Simulation summary

near-interface Ga dangling bond (3 × N back bonds) with SH added, SiO₂ on polar Al₀.₂₅Ga₀.₇₅N faces, depth 0.6 Å in Al₀.₂₅Ga₀.₇₅N from interface 1 between metal-polar (0001) Al₀.₂₅Ga₀.₇₅N and SiO₂ by DFT-r2SCAN (remark: one site in one model; a lower structure may be missing; the passivant also bonds to other atoms; the passivant doesn't stay bonded at the defect; the defect moves or rebonds away from this site; its depth differs with its charge; the same calculation in HSE06 missed its lab check) => +2/+1 trap level above the Al₀.₂₅Ga₀.₇₅N valence band edge 0.41 eV
interstitial H near Si₃N₄ on polar Al₀.₂₅Ga₀.₇₅N faces, Si₃N₄ on N-face Al₀.₂₅Ga₀.₇₅N(000-1), interface 2, 5.8 Å deep in the Al₀.₂₅Ga₀.₇₅N, 1 N neighbours for q = +1, 3 Al for q = -1 by TASK (remark: one site in one model; one charge is only metastable; the H stays a proton, with its electrons on the stack's own atoms; the same calculation in HSE06 missed its lab check) => +1/0 trap level above the Al₀.₂₅Ga₀.₇₅N valence band edge 4.30 eV